Simulation summary

r²SCAN+rVV10 with HSE06 band edges gives HfO2(011) [Pbca] contacted by Au(111) (remark: this method failed a lab check: a barrier's change between two metals on one substrate) an electron barrier of 3.20 eV and a hole barrier of 2.81 eV. Experimentally, Au on HfO2 has a Schottky barrier for electrons of 3.7 eV (film, internal photoemission). r²SCAN with HSE06 band edges predicts that the Ta–H-terminated diamond(111) interface (remark: this method failed its lab check) has an electron barrier of 4.77 eV and a hole barrier of 0.53 eV. r²SCAN with HSE06 band edges predicts that V2B3 on O-terminated diamond(110) (remark: this method failed its lab check) has an electron barrier of 3.34 eV and a hole barrier of 1.96 eV. r²SCAN with HSE06 band edges predicts that the TiN–β-Ga2O3(010) interface (remark: this method failed its lab check) has an electron barrier of 0.14 eV and a hole barrier of 4.05 eV. When TiN on Ga2O3 (β) is measured, the Schottky barrier for electrons is 0.98 eV (single crystal, (-201) face, Richardson plot). r²SCAN with hybrid band edges gives Zn0.6Y0.4O0.73N0.31/InGaSb2 (remark: a learned potential made the glass; this method failed its lab check) an electron barrier of 1.271 eV and a hole barrier of 1.633 eV. r²SCAN with HSE06 band edges predicts that the YSb–Ge(100) interface (remark: this method failed its lab check) has an electron barrier of 0.28 eV and a hole barrier of 0.37 eV. r²SCAN with HSE06 band edges predicts that the ScRe2–AlN(10-10) interface (remark: this method failed its lab check) has an electron barrier of 2.66 eV and a hole barrier of 2.95 eV. r²SCAN with HSE06 band edges gives ReO3 on 3C-SiC(110) (remark: this method failed its lab check) an electron barrier of 0.86 eV and a hole barrier of 1.36 eV. r²SCAN with HSE06 band edges gives the Nb2Se–Si(100) interface (remark: this method failed its lab check) an electron barrier of 0.51 eV and a hole barrier of 0.61 eV. r²SCAN with HSE06 band edges predicts that the Ru2Si–ZnS(110) interface (remark: this method failed a lab check: a barrier's change between two contacts on one III–V crystal; this method failed a lab check: a barrier's change between two nitrides or other such compounds on Si or Ge) has an electron barrier of 1.47 eV and a hole barrier of 1.89 eV. r²SCAN with HSE06 band edges gives the Zr5Si3–Ge(111) interface an electron barrier of 0.41 eV and a hole barrier of 0.24 eV. r²SCAN with HSE06 band edges gives NbN on diamond(110) (remark: this method failed its lab check) an electron barrier of 4.03 eV and a hole barrier of 1.26 eV. DFT-r2SCAN gives substitutional Bi on the Si site at the type-B NiSi2/Si(111) interface (1.95×10¹⁴ atoms/cm²) (remark: a nearly equal site gives another shift; an idealized interface; this method failed its lab check) an electron barrier of 0.34 eV and a hole barrier of 0.44 eV. r²SCAN with HSE06 band edges predicts that the ZrSi2–InP(110) interface (remark: this method failed a lab check: a barrier's change between two contacts on one III–V crystal; this method failed a lab check: a barrier's change between two nitrides or other such compounds on Si or Ge) has an electron barrier of -0.15 eV and a hole barrier of 1.48 eV. r²SCAN+rVV10 with HSE06 band edges gives MgAs4(100) contacted by LaMg2(111) (remark: this method failed a lab check: a barrier's change between two metals on one substrate) an electron barrier of 0.39 eV and a hole barrier of 1.02 eV. r²SCAN+rVV10 with HSE06 band edges predicts that P63/mmc AuSn(0001) on R-3m CaUO4(01-12) (remark: this method failed a lab check: a barrier's change between two metals on one substrate) has an electron barrier of 0.50 eV and a hole barrier of 3.08 eV. r²SCAN with hybrid band edges gives amorphous Ti0.6Ca0.4O1.6 on monolayer WSe2 (remark: a learned potential made the glass; this method failed its lab check) an electron barrier of 1.178 eV and a hole barrier of 2.547 eV. r²SCAN with HSE06 band edges gives the V3Ir–Si(110) interface (remark: this method failed its lab check) an electron barrier of 0.64 eV and a hole barrier of 0.48 eV. r²SCAN+rVV10 with HSE06 band edges gives Ba2ZnN2(001) contacted by MoSi2(001) (remark: this method failed a lab check: a barrier's change between two metals on one substrate) an electron barrier of 0.97 eV and a hole barrier of 0.22 eV. r²SCAN with HSE06 band edges predicts that Au3In on c-BN(001) (remark: this method failed its lab check) has an electron barrier of 3.04 eV and a hole barrier of 2.75 eV. r²SCAN+rVV10 with HSE06 band edges predicts that I4/mcm Hf2Ge(112) on F-43m BeSe(110) (remark: this method failed a lab check: a barrier's change between two metals on one substrate) has an electron barrier of 1.84 eV and a hole barrier of 1.49 eV. r²SCAN with HSE06 band edges gives the NbAu2–AlGaAs2(110) interface (remark: this method failed its lab check) an electron barrier of 1.03 eV and a hole barrier of 0.71 eV. r²SCAN with HSE06 band edges predicts that ScSn2 on AlGaSb2(001) (remark: this method failed its lab check) has an electron barrier of 0.00 eV and a hole barrier of 0.85 eV. r²SCAN with HSE06 band edges predicts that the Sc5Sn3–InAlP2(110) interface (remark: this method failed its lab check) has an electron barrier of 0.97 eV and a hole barrier of 1.26 eV. r²SCAN+rVV10 with HSE06 band edges predicts that the ML α-In2Se3 (tetrahedral In down)/PdBi2 interface (remark: this method failed a lab check: a barrier's change between two contacts, against spectra) has an electron barrier of 0.158 eV and a hole barrier of 1.379 eV. r²SCAN+rVV10 with HSE06 band edges predicts that TaRuSb(110) contacted by PtCoO2(01-12) (remark: this method failed a lab check: a barrier's change between two metals on one substrate) has an electron barrier of 0.62 eV and a hole barrier of 0.63 eV. r²SCAN with HSE06 band edges predicts that the VB2–4H-SiC(000-1) interface (remark: this method failed its lab check) has an electron barrier of 0.96 eV and a hole barrier of 2.17 eV. r²SCAN with HSE06 band edges gives the BeCu–AlN(10-10) interface (remark: this method failed its lab check) an electron barrier of 2.69 eV and a hole barrier of 2.92 eV. r²SCAN with HSE06 band edges predicts that the Ni4B3–Ge(100) interface (remark: this method failed its lab check) has an electron barrier of 0.36 eV and a hole barrier of 0.29 eV. r²SCAN+rVV10 with HSE06 band edges predicts that cubic CdSe(110) contacted by NdTe(100) (remark: this method failed a lab check: a barrier's change between two metals on one substrate; 4f levels left out) has an electron barrier of -0.41 eV and a hole barrier of 1.80 eV. r²SCAN+rVV10 with HSE06 band edges gives Fddd TiGe2(010) on P-3m1 Ag2BaS2(0001) (remark: this method failed a lab check: a barrier's change between two metals on one substrate) an electron barrier of 0.58 eV and a hole barrier of 1.40 eV. r²SCAN+rVV10 with HSE06 band edges gives HfS2(0001) contacted by ZrMo2(111) (remark: this method failed a lab check: a barrier's change between two metals on one substrate) an electron barrier of 0.27 eV and a hole barrier of 1.57 eV.